Crystal  Symmetry  Method  Nearest neighbours (La–N) [Å]  Nearest neighbours (La–F) [Å]
La4N3F  No. 65  r²SCAN  2.56  2.68